rev-vdW-DF2 run on atomic C adsorbed on Al-terminated θ-CuAl2(001) (remark: this method missed its lab check) finished: formation energy w.r.t. CH4(g) + H2(g) = 1.94 eV
rev-vdW-DF2 run on CH2CN adsorbed on Al-terminated RuAl(100) (remark: this method missed its lab check) finished: formation energy relative to CH4(g), NH3(g) and H2(g) = 2.14 eV
HSE06 (relaxed in HSE06) run on fluorine substituting for oxygen in amorphous gallium zinc oxide with Ga:Zn = 1:2, on O site, pre-defect bond distances 1.89 Å to Ga and 1.96/2.01/2.02 Å to Zn, E_C − E_F = 0, w.r.t. ½F2 and ½O2 (remark: a learned potential made the glass; not checked against measurements; one site in one model) finished: defect formation energy E^f[X^q] for q = +1 = -0.68 eV
rev-vdW-DF2 run on CHCHCCHCHC adsorbed on C49 TiSi2(021) with Si termination (a < c < b setting) (remark: this method missed its lab check; the surface itself rearranges) finished: formation energy w.r.t. CH4(g) + H2(g) = 6.06 eV
r2SCAN+rVV10//rev-vdW-DF2 run on cyclic adsorbate cyclo[C(CH2CH3)(O)CCCCH] on a Ru(10-15) slab (remark: the same calculation in rev-vdW-DF2 missed its lab check) finished: formation energy relative to CH4(g), H2O(g) and H2(g) = 7.33 eV
r2SCAN+rVV10//rev-vdW-DF2 run on adsorbed CHCHCH on Si-terminated tetragonal WSi2(112) (remark: the same calculation in rev-vdW-DF2 missed its lab check) finished: formation energy w.r.t. CH4(g) + H2(g) = 3.33 eV
RPBE//rev-vdW-DF2 run on EtCp adsorbed on Al/Ni-terminated NiAl(110) (remark: the same calculation in rev-vdW-DF2 missed its lab check) finished: formation energy w.r.t. CH4(g) + H2(g) = 8.69 eV
r2SCAN+rVV10//rev-vdW-DF2 run on cyclo[CH2CHCHCHCH2CHCHCH] adsorbate on PtSi(011) with Si termination (axes b < a < c) (remark: the same calculation in rev-vdW-DF2 missed its lab check) finished: formation energy w.r.t. CH4(g) + H2(g) = 7.52 eV
DFT-r2SCAN run on fluorine substituting for oxygen in amorphous gallium zinc oxide with Ga:Zn = 5:1, on a threefold O site with Ga neighbors at 1.83, 1.84 and 1.92 Å in the pristine host, Fermi energy at the conduction band edge, with respect to ½F2 and ½O2 (remark: a learned potential made the glass; not checked against measurements; one site in one model; the ion has left its site, so it's more like an interstitial near a neutral vacancy) finished: defect formation energy E^f[X^q] for q = -1 = 0.80 eV
RPBE//rev-vdW-DF2 run on CH2C(O)CHC(CH2)O* on ScSi(010) (Sc/Si termination, cell with c < a < b) (remark: the same calculation in rev-vdW-DF2 missed its lab check) finished: formation energy relative to CH4(g), H2O(g) and H2(g) = 4.43 eV
rev-vdW-DF2 run on Ti(N(CH3)2)3(NH2)Cp adsorbed on N/Ti-terminated TiN(100) (remark: this method missed its lab check; some starts fell apart, so it may be short-lived) finished: formation energy w.r.t. Ti(s) + CH4(g) + NH3(g) + H2(g) = 7.78 eV
RPBE//rev-vdW-DF2 run on SiH2F on Si-terminated CoSi2(111) (remark: the same calculation in rev-vdW-DF2 missed its lab check) finished: formation energy relative to HF(g), SiH4(g) and H2(g) = -1.43 eV
rev-vdW-DF2 run on SiCl2N(C(CH3)(NCH3))(CH3) adsorbed on Ni/Si-terminated NiSi(010) (axes b < a < c) (remark: this method missed its lab check) finished: ΔE_form against gas-phase CH4, NH3, SiH4, HCl and H2 = -0.07 eV
optB88-vdW//rev-vdW-DF2 run on CH3C(O)CH2O adsorbed on the Cu (111) facet (remark: the same calculation in rev-vdW-DF2 missed its lab check) finished: formation energy relative to CH4(g), H2O(g) and H2(g) = 3.16 eV
r2SCAN+rVV10//rev-vdW-DF2 run on TaF2 adsorbed on Al-terminated Al3Ta(110) (remark: the same calculation in rev-vdW-DF2 missed its lab check) finished: formation energy, ΔE_form, using solid Ta, HF gas and H2 gas as references = -2.21 eV
HSE06 (relaxed in HSE06) run on interstitial oxygen in amorphous indium gallium oxide (In:Ga = 1:5), at a site where it rests at charge 0 as a peroxide ion, with O bonded to Ga at 1.94 Å, Ga at 1.95 Å, and O bonded to Ga at 1.94 Å, Fermi level at the conduction band minimum, against ½O2 (remark: a learned potential made the glass; not checked against measurements, and a related check on crystals missed; one site in one model) finished: defect formation energy E^f[X^q] for q = 0 = 1.16 eV, defect formation energy E^f[X^q] for q = -1 = 0.36 eV